According to DFT-r2SCAN, Ta2CoAs (space group P21/m) has a states at the Fermi level of 0.45 per eV per atom.
According to DFT-r2SCAN, tetragonal Sc5Ru4Sn (space group P4/mmm, tetragonal) has a states at the Fermi level of 0.44 per eV per atom.
At the DFT-r2SCAN level, monoclinic ScMg2Ag8 (space group C2/m, monoclinic) shows a states at the Fermi level of 0.31 per eV per atom.
At the DFT-r2SCAN level, Ni9CuZn2 (space group P4/mmm) shows a states at the Fermi level of 0.69 per eV per atom.
According to DFT-r2SCAN, hexagonal Hf3Au4Ge2 (space group P-62m, hexagonal) has a states at the Fermi level of 0.26 per eV per atom.
At the DFT-r2SCAN level, orthorhombic Zr2Ru5B4 (space group Pbam, orthorhombic) shows a states at the Fermi level of 0.36 per eV per atom.
According to DFT-r2SCAN, tetragonal PdCu3Al4 (space group P4/mmm, tetragonal) has a states at the Fermi level of 0.18 per eV per atom.
According to DFT-r2SCAN, orthorhombic Sc2WRu3 (space group Cmmm, orthorhombic) has a states at the Fermi level of 0.26 per eV per atom.
According to DFT-r2SCAN, LiAu6In (space group P-6m2) has a states at the Fermi level of 0.26 per eV per atom.
At the DFT-r2SCAN level, NiPdZn2 (space group Fm-3m) shows a states at the Fermi level of 0.53 per eV per atom.
According to r2SCAN+rVV10, orthorhombic BaCuSnSb (space group Cmcm, orthorhombic) has a states at the Fermi level of 0.37 per eV per atom.
According to DFT-r2SCAN, tetragonal CrRh6Zn (space group P4/mmm, tetragonal) has a states at the Fermi level of 1.07 per eV per atom.
According to DFT-r2SCAN, rhombohedral Ca2Rh3Al (space group R-3m, rhombohedral) has a states at the Fermi level of 0.42 per eV per atom.
According to DFT-r2SCAN, cubic Fe2AlGe (space group Pm-3m, cubic) has a states at the Fermi level of 0.38 per eV per atom.
According to DFT-r2SCAN, Cu3Pd13S7 (space group R3m) has a states at the Fermi level of 0.21 per eV per atom.
At the DFT-r2SCAN level, hexagonal TmZnAl (space group P63/mmc, hexagonal) shows a states at the Fermi level of 0.60 per eV per atom.
At the DFT-r2SCAN level, B2 NdCd shows a states at the Fermi level of 0.92 per eV per atom.
At the DFT-r2SCAN level, PtCu5Zn6 (space group Cmmm) shows a states at the Fermi level of 0.26 per eV per atom.
At the DFT-r2SCAN level, orthorhombic Sc2HfP (space group Cmcm, orthorhombic) shows a states at the Fermi level of 0.66 per eV per atom.
According to DFT-r2SCAN, orthorhombic MnAu2 (space group Cmcm, orthorhombic) has a states at the Fermi level of 0.30 per eV per atom.
At the DFT-r2SCAN level, cubic SrAg4Bi (space group F-43m, cubic) shows a states at the Fermi level of 0.30 per eV per atom.
According to DFT-r2SCAN, orthorhombic V12CrSi3 (space group Pmmm, orthorhombic) has a states at the Fermi level of 0.97 per eV per atom.
According to DFT-r2SCAN, monoclinic Ag5F6 (space group C2/m, monoclinic) has a states at the Fermi level of 0.31 per eV per atom.
At the DFT-r2SCAN level, Au3Ge2 (space group Cmcm) shows a states at the Fermi level of 0.36 per eV per atom.